Rb2BaPb2Te4 (C2/m) was studied in r²SCAN (remark: doubtful: it includes the strain energy of another functional's geometry), where its E_f equals -1.08 eV atom⁻¹.
cubic Pd3Sn (#225) was studied in r²SCAN, where its lattice parameter a equals 6.368 Å, its density equals 11.26 g/cm3 and its mean distance to the closest neighbouring atom equals 2.758 Å.
tetragonal barium chromate (BaCrO4) (#88) was studied in HSE06, where its calculated band-gap energy equals 4.14 eV. As measured, BaCrO4 (Pnma) has a band gap of 2.63 eV.
Within PBEsol, monoclinic Zr2Ta2NbCo (#12) (-1% uniaxial strain parallel to [001]) is found to have a calculated band-gap energy of 0.00 eV.
Co2Al5 (R-3m) (spins alternating (11-20) planes) was studied in r²SCAN, where its density of states N(E) averaged over approximately E_F ± 0.4 eV equals 0.430 states/eV per atom and its largest single-site spin moment (m_max) equals 0.906 Bohr magnetons.
orthorhombic C2HBr5 (#62) (under 1.5 GPa) was studied in r2SCAN+rVV10+SOC, where its average volume per atom equals 22.4 Å³ per atom.
Sn2PtTe6 (P-3m1) was studied in r2SCAN+rVV10, where its compression modulus equals 34 GPa.
tetragonal Hf2RhCu3 (#99) was studied in PET-MAD-S 1.6 (machine-learned potential) (remark: without LO-TO splitting), where its ω_max(Γ) equals 197 cm-1.
trigonal ordered In0.25Ga0.75P0.5As0.5 (#156) was studied in SCAN+rVV10, where its E_f equals -0.34 eV atom⁻¹.
Within MACE-MPA-0 (machine-learned potential), orthorhombic ordered Hf0.5Zr0.5TiAs (#65) is found to have an E_f of -0.94 eV atom⁻¹.
Within PBEsol, orthorhombic NbRuAl (#38) is found to have an E_f of -0.34 eV atom⁻¹.
Within PBEsol, orthorhombic BaHg2 (#74) is found to have an average volume per atom of 29.7 Å³ per atom.